First-principles data

ordered CaGe0.5Si0.5O3 in P21/c, #14; DFT (r2SCAN); D_calc 4.72 g/cm^3; signed distance to the hull of all other phases (positive above) 139 meV atom⁻¹; cohesive energy Ec 5.72 eV/atom
HfCaGe2 in Pmmn, #59; DFT (r2SCAN); E_form -0.6 eV/atom
ZrMnSe3 in Pnma, #62; r²SCAN+rVV10; atomic volume 23 A^3/atom
4H-SiC in P63mc, #186; derived from r²SCAN and from AFQMC on cohesion (with the RPA's size correction); atomization energy per unit volume calculated with AFQMC 0.627 eV/Å³
Co2O5As in C2/c, #15; r²SCAN+U; E_form -1.3 eV/atom
Co3ZrGe3 in I4/mmm, #139; DFT (r2SCAN); calculated bandgap energy 0.0 eV
Zn3TeSe2 in I-4m2, #119, light: lamp, lifetime: 1, gap: HSE06, bands: semilocal; a photovoltaic cell's simulation (drift-diffusion, with HSE06's gap and AMSET on r²SCAN's bands); power conversion efficiency under lamp illumination 23.9 %; Voc (lamp illumination) 0.99 V; short-circuit current per unit incident power under lamp illumination 305 mA/W; J–V curve fill factor under lamp irradiation 79 %
TcBa2O3 in Immm, #71; DFT (r2SCAN); B0 94 GPa